Calculated properties

RuSi (Pnma), on the lattice of PtSi
functional: r²SCAN
remark: without LO-TO splitting
ω$_{max}$(Γ): 333 cm⁻¹

tetragonal AuIrHf$_4$ (P4/mmm)
functional: HSE
remark: without LO-TO splitting
ω$_{max}$(Γ): 185 cm⁻¹

hexagonal BeLiP (P-6m2)
functional: GGA-PBEsol
remark: without LO-TO splitting
ω$_{max}$(Γ): 705 cm⁻¹

rhombohedral Al$_3$PdZr$_2$ (R-3m), +1.5% uniaxial strain along [1-100]
functional: GGA-PBEsol
remark: without LO-TO splitting
ω$_{max}$(Γ): 444 cm⁻¹

trigonal La$_2$CN$_2$O$_2$ (P-3m1)
functional: GGA-PBEsol
remark: without LO-TO splitting
ω$_{max}$(Γ): 2097 cm⁻¹

rhombohedral PtPdH$_6$ (R-3), +1.6% biaxial strain in the (10-10) plane, other dimensions held
functional: HSE
remark: without LO-TO splitting
ω$_{max}$(Γ): 2129 cm⁻¹

W3VSi2C6 (P3m1)
functional: r²SCAN
remark: without LO-TO splitting
ω$_{max}$(Γ): 771 cm⁻¹

hexagonal ZnPd$_2$Zr (P6$_3$/mmc)
functional: GGA-PBEsol
remark: without LO-TO splitting
ω$_{max}$(Γ): 225 cm⁻¹

monoclinic AuKCsSb (P2$_1$/m), at 2 GPa
functional: r²SCAN+D4
remark: without LO-TO splitting
ω$_{max}$(Γ): 190 cm⁻¹

BaVNiAs2 (I-4m2)
functional: GGA-PBEsol
remark: without LO-TO splitting
ω$_{max}$(Γ): 320 cm⁻¹

CdSnZn2Te4 (C2/m), +1% biaxial strain in the (010) plane
functional: r²SCAN
remark: without LO-TO splitting
ω$_{max}$(Γ): 142 cm⁻¹

monoclinic OsRb$_2$O$_2$F$_4$ (C2/m), +1.5% shear strain between [010] and [100]
functional: r²SCAN
remark: without LO-TO splitting
ω$_{max}$(Γ): 955 cm⁻¹

tetragonal PbTa$_2$ (I4/mmm)
functional: DFT-LDA
remark: without LO-TO splitting
ω$_{max}$(Γ): 166 cm⁻¹

tetragonal Ga$_2$GeS (I-42d)
functional: r²SCAN
remark: without LO-TO splitting
ω$_{max}$(Γ): 299 cm⁻¹

anti-CdI2-type Ti$_2$O (P-3m1), -1% uniaxial strain along [1-100]
functional: HISS
remark: without LO-TO splitting
ω$_{max}$(Γ): 517 cm⁻¹

triclinic LuO$_2$ (P-1)
functional: PET-OMAD-S (machine-learned potential)
remark: without LO-TO splitting
ω$_{max}$(Γ): 1023 cm⁻¹

In2Al2NP3 (Pmm2), -1.5% uniaxial strain along [010]
functional: GGA-PBEsol
remark: without LO-TO splitting
ω$_{max}$(Γ): 649 cm⁻¹

trigonal Al$_3$InAs$_4$ (P3m1)
functional: GGA-PBEsol
remark: without LO-TO splitting
ω$_{max}$(Γ): 368 cm⁻¹

tetragonal CuCd$_5$ (P4/mmm), on the lattice of Au5Cu
functional: GGA-PBEsol
remark: without LO-TO splitting
ω$_{max}$(Γ): 222 cm⁻¹

Ag2CdSnSTe3 (Cm)
functional: r²SCAN
remark: without LO-TO splitting
ω$_{max}$(Γ): 294 cm⁻¹

tetragonal AlGa$_2$HgBa (I-4m2), on the lattice of BaZnGa2Al
functional: GGA-PBEsol
remark: without LO-TO splitting
ω$_{max}$(Γ): 246 cm⁻¹

trigonal Ag$_2$LaCaAs$_2$ (P-3m1)
functional: PET-OMat-S (machine-learned potential)
remark: without LO-TO splitting
ω$_{max}$(Γ): 190 cm⁻¹

rhombohedral Al$_2$InSc$_2$N$_5$ (R-3m), at 8 GPa
functional: r²SCAN
remark: without LO-TO splitting
ω$_{max}$(Γ): 761 cm⁻¹

monoclinic HfWSi$_2$ (P2$_1$/m)
functional: PET-OMat-S (machine-learned potential)
remark: without LO-TO splitting
ω$_{max}$(Γ): 441 cm⁻¹